We ran HSE06 ΔSCF on r2SCAN geometries on a Ga atom (neighbours O at 1.86, 1.87, 1.88 and 1.88 Å; nearest metal Ga at 2.68 Å; 2.51 Å from the defect) at an O vacancy (charge +2; the missing O was bonded to 2 Ga and 1 Zn; nearest metals Ga at 2.5 Å, Ga at 2.9 Å, Zn at 3.0 Å, Ga at 3.6 Å and In at 3.8 Å) in low-density amorphous InGaZnO4 (4.75 g/cm³) (remark: not checked against measurements; a learned potential made the glass; without the cell's charged background, about 0.2 eV higher per unit of positive charge) and found that its Ga 2p core-level binding energy shift relative to the Ga average in the defect-free film is 0.85 eV.